According to PBE+U, Cs3RbCo2O5 (C2/c) has an a-axis lattice constant of 7.215 angstrom, a lattice parameter b of 18.00 angstrom, a lattice constant c of 7.914 angstrom and a conventional unit cell angle β of 106.0 °. At the PBE level, ZrTi<sub>2</sub>SnO<sub>8</sub> (Imm2) shows a mean atomic volume of 11.8 Å³ per atom.